Q: What does rVV10 give for KSnBrI₂ [P2₁/m] (remark: without LO-TO splitting)?
A: The highest phonon wavenumber at q = 0 (without LO–TO splitting) is 184 cm^-1.